DFT results

With rev-vdW-DF2, we obtain for Co(cyclo[C(CHCH3)CHCHCHCH])(EtCp) adsorbed on Al/Co-terminated CoAl(110) a nearest surface Al distance from adsorbate Co of 2.40 Å, a minimum Co(ads)-Co(surf) bond distance of 2.72 Å, a nearest surface Co distance from adsorbate C of 1.97 Å, a nearest surface Al distance from adsorbate C of 2.19 Å, a nearest surface Co distance from adsorbate H of 1.60 Å and a longest intra-adsorbate C-C bond length of 1.54 Å.